DFT results

formula, symmetry, system, theory, remark, result
KLi2PS4, #121, fixed KLi2AsS4 cell, DFT-HSE06, without LO-TO splitting, highest Γ-point phonon frequency 547 cm⁻¹
Ba2CaPb3S6, C2/m, -, DFT-r2SCAN, -, average volume per atom 28.3 Å³ per atom
CaYRu2Si2 (calcium yttrium ruthenium silicide), #99, -, r2SCAN+SOC, -, enthalpy of formation -0.79 eV per atom
V2S3Se, #6, -, rVV10, without LO-TO splitting, highest Γ-point phonon frequency 382 cm⁻¹
InAlAsSb, #25, -, BEEF-vdW, -, average volume per atom 30.0 Å³ per atom
Pb3WO6 (lead tungsten oxide), #12, -, MACE-MPA-0 (machine-learned potential), -, compression modulus 74 GPa
Zn2STe, #156, uniaxially strained by +3% along [11-20], PBE0-1/3, without LO-TO splitting, highest Γ-point phonon frequency 330 cm⁻¹
Sr2YLuAg2Se6, #8, -, DFT-HSE06, -, theoretical band gap 1.58 eV